Computed values

Ba2BiKO5 (Immm, #71), (010)-plane biaxial strain: -1% by r2SCAN (remark: doubtful) => hole mass (harmonic mean over directions) 1.835 m_e